DFT results

initially bare TiN(100), then modified (N replaced by O: 8.4 per nm²), recoil ejection of O from the surface, kick along the outward normal to the O atom, which has 5 O-Ti bonds to the surface and lies 0.18 Å below the highest atom, 0.71 nm² cell at 0 K, one trajectory after a recoil of 9.712 eV by r²SCAN molecular dynamics -> force pulling the O atom back toward the surface at 5.03 fs 1.63 eV/Å, force pulling the O atom back toward the surface at 10.28 fs 3.12 eV/Å, force pulling the O atom back toward the surface at 15.07 fs 3.78 eV/Å, force pulling the O atom back toward the surface at 21.73 fs 3.78 eV/Å, force pulling the O atom back toward the surface at 29.98 fs 2.16 eV/Å, force pulling the O atom back toward the surface at 38.29 fs 1.24 eV/Å
α-cristobalite SiO2(101) with 4.9 F per nm², recoil ejection of O from the surface, kick along the outward normal to the O atom, which has 2 O-Si bonds to the surface and lies 1.42 Å below the highest atom, 1.63 nm² cell at 0 K, one trajectory after a recoil of 11.92 eV by r²SCAN molecular dynamics -> force pulling the O atom back toward the surface at 92.49 fs 0.08 eV/Å, force pulling the O atom back toward the surface at 128.42 fs 0.00 eV/Å